Calculated properties

According to r²SCAN+rVV10, tetragonal Cu2 La1 O4 Sb2 Se2 [I4/mmm, #139] has a permittivity at 633 nm (ε1) of 6.1 and a permittivity at 633 nm (ε2) of 4.1. According to r2SCAN, tetragonal In1 Sn2 Sr1 [P4/mmm, #123] has a permittivity at 633 nm (ε1) of -0.77 and a permittivity at 633 nm (ε2) of 28. According to r2SCAN, trigonal Ir1 O6 Sc1 Sr1 [P312, #149] has a permittivity at 633 nm (ε1) of 6.5 and a permittivity at 633 nm (ε2) of 6.4. At the r2SCAN level, tetragonal Ca3 Hg2 In1 [P4/mmm, #123] shows a permittivity at 633 nm (ε1) of -9.5 and a permittivity at 633 nm (ε2) of 8.7. According to r2SCAN, Pd4Pt3Zn2 [C2/m] has a permittivity at 633 nm (ε1) of -15 and a permittivity at 633 nm (ε2) of 22. At the r2SCAN level, monoclinic In2 Pd5 Pt5 [C2/m, #12] shows a permittivity at 633 nm (ε1) of -11 and a permittivity at 633 nm (ε2) of 20. At the r2SCAN level, cubic B1 Pd3 Yb1 [Pm-3m, #221] shows a permittivity at 633 nm (ε1) of 6.2 and a permittivity at 633 nm (ε2) of 18. At the r²SCAN+rVV10 level, cubic Bi1 S8 Sb4 [F-43m, #216] shows a permittivity at 633 nm (ε1) of 15 and a permittivity at 633 nm (ε2) of 4.4. According to r2SCAN, Sc2CuZn16 [R3m] has a permittivity at 633 nm (ε1) of 0.99 and a permittivity at 633 nm (ε2) of 22. According to r2SCAN, tetragonal Rh9 Ti1 V2 [P4/mmm, #123] has a permittivity at 633 nm (ε1) of -2.8 and a permittivity at 633 nm (ε2) of 65. According to r2SCAN, Ba2Ag4In3Ga [P-4m2] has a permittivity at 633 nm (ε1) of -13 and a permittivity at 633 nm (ε2) of 13. At the r2SCAN level, Sr4AlSn3 [Pmm2] shows a permittivity at 633 nm (ε1) of 11 and a permittivity at 633 nm (ε2) of 13.